Simulation summary

GGA-PBEsol gives an Ag4Al3(100) slab (Immm, #71) (4.6 Å thick film) (remark: doubtful) a density of states within about 0.2 eV of the Fermi level of 0.444 states/eV per atom.

GGA-PBEsol gives Pd14ZnAs (Amm2, #38) a density of states within about 0.4 eV of the Fermi level of 1.171 states/eV per atom.

HSE predicts that Ba substituting for Sr in SrPd4Ag (F-43m) (1 in 4) has a substitution energy of 0.4 eV.

PET-OMat-S (machine-learned potential) gives Cd2Zn4STe4Se (Cm, #8) a volume of 29 Å³ per atom.

r²SCAN gives the (101) surface of ScTe4 (P4/mcc) (9.7 Å film) an electron affinity of 4.8 eV.

r²SCAN predicts that a Pd atom occupying a Hf lattice site (15-fold site) in Hf5Si3 (P-31m, #162) (site fraction 1/30) has a density of states within about 0.4 eV of the Fermi level of 0.465 states/eV per atom.

HISS gives an Y2PdAg(110) slab (P4/mmm, #123) (5.0 Å thick film) a theoretical band gap of 0.0 eV.

GGA-PBEsol predicts that the (001) surface of TiNb2Si6 (C222) (13.1 Å film) has a theoretical band gap of 0.0 eV.

AM05+U gives a neutral Mn vacancy (site 2 of 2) in LiMnPO5 (P-1, #2) (32-atom supercell) (remark: doubtful) a largest spin moment on one atom of 2.872 μB.

GGA-PBEsol predicts that LaNdNi4Ge2Sb2 (Imma, #74) has a net magnetic moment of 0.3 μB per atom.

r²SCAN predicts that a ScCu2Si(001) slab (Cmcm, #63) (6.3 Å thick film) has a mean distance to the nearest neighbour of 2.414 Å, a distance between the film's outermost nuclei of 5.441 Å and a shortest distance between two atoms of 2.255 Å.

HSE gives a Br atom occupying a Se lattice site in a sheet of PtTa2S4Se2 (site fraction 1/10) a density of states within about 0.4 eV of the Fermi level of 0.081 states/eV per atom.

HSE gives a Ti atom occupying a Zr lattice site (11-fold site) in Hf2Zr7 (P-62m, #189) (site fraction 1/21) a density of states within about 0.4 eV of the Fermi level of 0.811 states/eV per atom.

r²SCAN predicts that a WPd4(10-11) slab (R-3m, #166) (7.1 Å thick film) has a density of states within about 0.2 eV of the Fermi level of 1.318 states/eV per atom.

HSE predicts that Sn substituting for Si (site 6 of 7) in Si7C3Ge4 (P1) (1 in 14) has a substitution energy of 0.5 eV.

r²SCAN predicts that an Y6AlSb2(10-10) slab (P-62m, #189) (21.2 Å thick film) has a density of states within about 0.2 eV of the Fermi level of 1.198 states/eV per atom.

GW (G₀W₀@r2SCAN) predicts that a Sb atom occupying a S lattice site (site 2 of 3) in enargite-type Cu3PS4 (x_Sb = 3.12%) has a theoretical widest gap near the Fermi level of 0.688 eV.

PET-OMat-S (machine-learned potential) gives HfIrSn (F-43m, #216) (remark: without LO-TO splitting) a highest zone-center phonon frequency of 143 cm⁻¹.

HISS+SOC gives an In3BAs2Sb2(010) slab (Cm, #8) (4.2 Å thick film) a theoretical band gap of 1.9 eV.

GGA-PBEsol predicts that Zr6FeSi2 (P31m, #157) has a density of states within about 0.4 eV of the Fermi level of 1.009 states/eV per atom.

GAM predicts that a neutral Si antisite on the Al site in SrAlSiN3 (P2_1, #4) (48-atom supercell) (remark: doubtful: the moment doesn't fit the electron count, so bands are partly filled on this k-mesh) has a net spin moment of the cell of 0.805 μB and a largest spin moment on one atom of 0.046 μB.

PET-OMat-S+D3(BJ) (machine-learned potential) predicts that the (001) surface of YP5 (P21/m) (5.2 Å film) has a surface energy of 1.2 J/m².

HSE gives a SnSi3C(010) slab (Imm2, #44) (7.5 Å thick film) (remark: doubtful: it includes the strain energy of another functional's geometry) a surface energy of 1.6 J/m².

HSE03+SOC predicts that the (010) surface of TiPt2 (Immm) (9.4 Å film) has a density of states within about 0.2 eV of the Fermi level of 0.763 states/eV per atom.

MS1 gives In3S4 (I4_1/amd, #141) a density of states within about 0.4 eV of the Fermi level of 0.324 states/eV per atom.

r²SCAN predicts that an AgInSn3(001) slab (C2/m, #12) (17.4 Å thick film) has a mean distance to the nearest neighbour of 2.833 Å, a distance between the film's outermost nuclei of 15.02 Å and a shortest distance between two atoms of 2.761 Å.

LDA gives a Ba2SeH2(10-11) slab (P-3m1, #164) (17.3 Å thick film) an ionization potential of 3.2 eV.

r2SCAN-L gives the (10-10) surface of SrRh2 (P63/mmc) (14.0 Å film) a density of states within about 0.2 eV of the Fermi level of 1.136 states/eV per atom.

r²SCAN gives an As atom occupying a Sb lattice site (site 4 of 6) in In2GaAl3Sb6 (Pm, #6) (site fraction 1/24) a substitution energy of -0.4 eV.

vdW-DF gives a LaHf2Ir2(100) slab (I4/mmm, #139) (4.5 Å thick film) a work function of 2.9 eV.

r²SCAN gives a neutral I-on-Te antisite in BaTeI (C2/m) (30-atom cell) a largest shift of a host atom of 0.541 Å.

HSE gives a CaSiN2(110) slab (I-42d, #122) (7.4 Å thick film) a surface energy of 1.5 J/m².